Computed values

According to DFT-PBE, monoclinic wolframite scandium niobate has an average distance between Nb and its 6 nearest neighbours of 2.021 Å.
At the DFT-r2SCAN level, Nb₃WO₈ (space group C2/m, monoclinic) shows an average distance between Nb and its 6 nearest neighbours of 2.057 Å.
According to DFT-PBEsol, Ti₂NbVO₈ (space group P1, triclinic) has an average distance between Nb and its 6 nearest neighbours of 1.984 Å.